DFT results

At the r2SCAN+rVV10 level, the band of the O-H stretch of weakly hydrogen-bonded OH bonded to Hf and Si (one mode per cell) at the reacting site after the step Hf-O-H* + TiCl4 → Hf-O-TiCl3* + HCl (earlier: HfCl4 binds at O-H and loses Cl as HCl, then H2O replaces the grafted group's Cl with OH, releasing HCl (three times)) on hydroxylated (101) face of α-cristobalite SiO2 with 4.9 OH nm⁻² present as single silanols (1.6 nm² cell) (remark: not checked against measurements; the product may have lower forms) shows an IR intensity per cell from the dynamic dipole normal to the surface of 0.1 km/mol.